{"compound": "decomposition of adsorbed SiCl₃N(C(CH₃)(NCH₃))(CH₃) to adsorbed N,N'-dimethylacetamidinate and adsorbed SiCl₃ over Si-terminated CoSi₂(111)", "system": "Me-amd: N,N'-dimethylacetamidinate", "method": "harmonic transition-state theory on optB88-vdW//rev-vdW-DF2", "remark": "the same calculation in rev-vdW-DF2 missed its lab check on barriers; only an estimate, as no saddle converged", "log10 of the backward rate constant in site⁻¹ s⁻¹ at 300 °C and unit coverages": -3.8, "log10 of the reaction probability per incident gas molecule at 300 °C": -6.6}
{"compound": "OSiO_ads → SiO_ads + O_ads on aluminum-terminated theta-phase CuAl₂(001)", "method": "harmonic transition-state theory on RPBE//rev-vdW-DF2", "log10 of the backward rate constant in site⁻¹ s⁻¹ at 300 °C and unit coverages": 5.7}